First-principles data

formula	symmetry	case	theory	remark	result
SiC	P63mc	cleavage on the (11-20) plane, 4H polytype, cut between atomic planes 1.54 Å apart, with Si and C outermost on both sides	r2SCAN	not checked against measurements	relaxed work of separation W$_{sep}$ in the 1×1 surface cell (both surfaces combined) 6.09 J/m^2; ideal work of separation W$_{sep}$ to create two unrelaxed surfaces 7.66 J/m^2; maximum traction under rigid separation 58.1 GPa; opening displacement at peak traction 0.56 Å; rigid decohesion energy per bond crossing the cleavage plane 3.21 eV
magnesium	P6$_{3}$/mmc	decohesion between adjacent (01$\bar{1}$2) planes, cut across the 0.63 Å interlayer gap	r²SCAN+rVV10 on r²SCAN geometries	not checked against measurements	relaxed work of separation W$_{sep}$ in the 1×1 surface cell (both surfaces combined) 1.756 J/m^2; ideal work of separation W$_{sep}$ to create two unrelaxed surfaces 1.774 J/m^2; critical stress σ$_{c}$ for rigid cleavage, estimated at the r²SCAN peak-stress opening 8.71 GPa
copper	Fm$\bar{3}$m	(111) cleavage through a layer of substitutional Bi on Cu sites, bismuth sheet concentration 9.04/nm², equivalent to 1 in every 2 primitive planar cells, neutral supercell, split at an interlayer distance of 2.06 Å	PBEsol on rescaled r²SCAN geometries	not checked against measurements; the guests by themselves already part the crystal	relaxed cleavage energy (sum over both faces) 1.118 J/m^2
iridium	Fm$\bar{3}$m	(111) cleavage through a layer of substitutional W on Ir sites, tungsten sheet concentration 3.91/nm², equivalent to 1 in every 4 primitive planar cells, neutral supercell, split at an interlayer distance of 2.22 Å	PBEsol on rescaled r²SCAN geometries	not checked against measurements	relaxed cleavage energy (sum over both faces) 5.61 J/m^2
tantalum nitride	Fm$\bar{3}$m	decohesion between adjacent (111) planes, complementary Ta- and N-terminated surfaces, initial interplanar distance 1.27 Å at the cleavage plane	RPBE on rescaled r²SCAN geometries	not checked against measurements; in r2SCAN the structure is unstable, or nearly so, even before it's strained; may depend on the slab's thickness; the slab may have begun to change phase, so it may depend on the thickness; the clean faces are a reconstruction, which may need heat to form; the slab has begun to turn into another phase	relaxed work of separation W$_{sep}$ in the 1×1 surface cell (both surfaces combined) 2.25 J/m^2
nickel trialuminide	Pnma	decohesion between adjacent (001) planes, cementite-type structure, axes c < a < b, cut between atomic planes 1.10 Å apart, with Al outermost on both sides	r²SCAN+rVV10 on r²SCAN geometries	not checked against measurements	relaxed work of separation W$_{sep}$ in the 1×1 surface cell (both surfaces combined) 3.29 J/m^2; ideal work of separation W$_{sep}$ to create two unrelaxed surfaces 3.57 J/m^2; critical stress σ$_{c}$ for rigid cleavage, estimated at the r²SCAN peak-stress opening 22.0 GPa
Ni2Al3	P-3m1	cleavage on the (10-10) plane, D513 structure, cut between atomic planes 1.16 Å apart, with Al outermost on one side and Ni and Al on the other, reconstructed in a cell of 6.30 × 6.30 Å at 101°	r2SCAN	not checked against measurements	Griffith work of fracture after relaxation (both fracture surfaces together, lowest-energy structure identified by r2SCAN) 3.86 J/m^2
strontium fluoride	Fm$\bar{3}$m	decohesion between adjacent (111) planes, fluorite lattice, both fracture surfaces ending in F layers, originally 1.67 Å apart	r²SCAN+rVV10 on r²SCAN geometries	not checked against measurements	relaxed work of separation W$_{sep}$ in the 1×1 surface cell (both surfaces combined) 1.075 J/m^2; ideal work of separation W$_{sep}$ to create two unrelaxed surfaces 1.086 J/m^2; critical stress σ$_{c}$ for rigid cleavage, estimated at the r²SCAN peak-stress opening 8.70 GPa